First-principles data

Q: What does HSE06 ΔSCF on r2SCAN geometries give for the tungsten–barium complex (WHf–BaHf) in m-HfO2 (charge 0, atom: O with 1 W at 1.84 Å, 1 Hf at 2.23 Å and 1 Ba at 2.59 Å, 1.8 Å from the defect) (remark: such values missed their lab check)?
A: The O 1s BE shift referenced to the same crystallographic site in the pristine host is 0.49 eV and the O 1s XPS chemical shift vs. the mean of all oxygen sites in the defect-free crystal is 0.23 eV.

Task: estimate the optB88-vdW on rev-vdW-DF2 geometries result for an ordered monolayer of the phosphonic acid C6H7O3P (R-PO(OH)2 → RPO3H* + H*, R = phenyl, H* on a surface anion) on bare monoclinic ZrO2(001) (remark: this kind of calculation missed its lab check; at one density or more, includes a rearrangement of the surface; at one density or more, protons moved, so the layer isn't quite the equation's product).
Answer: grafting density σ with the lower energy per molecule (tested at 2.48 and 3.73) 2.48 molecules/nm²